At the PBE level, the (0 1 1) LiIrB surface [Fddd] shows a surface energy σ of 1.6 J/m^2.